Calculated properties

r2SCAN+U gives Fe₂Mo₃O₁₂ (ferric molybdate) [R-3, No. 148] a max. atomic moment of 4.03 μB, a magnetization of 0.00 T and a FM stabilisation energy against the most favourable competing order of -7 meV per magnetic atom. As measured, Fe2Mo3O12 (monoclinic, P21/c) has an ordered moment of 4.34 μB (for Fe, 2 K, average over the Fe sites, powder neutron diffraction).
r2SCAN+rVV10 gives NaCaMgCo₂Ge₂ [P4/nmm, No. 129] a modulus of elasticity in shear of 26 GPa and a Young's modulus of 60 GPa.
HSE06 predicts that Ag₇Hg₄AlSn₃MoTe₈Se₈ [P1, No. 1] has a calculated energy gap of 0.0 eV.
r²SCAN gives Hf₃C₂As₂ [R-3m, No. 166] an enthalpy of formation of -0.8 eV/atom.